DFT results

r2SCAN+rVV10 run on Cs₄O₅Re [I4] finished: electron effective mass = 5.50 m_0
r²SCAN run on AgO₆ScSe₂ [Pnma] finished: electron effective mass = 2.30 m_0
r2SCAN+U+rVV10 run on I₆MnTh [P3̄1m] finished: electron effective mass = 3.70 m_0
r²SCAN run on K₂O₅Te₂ [P2₁/c] finished: electron effective mass = 1.40 m_0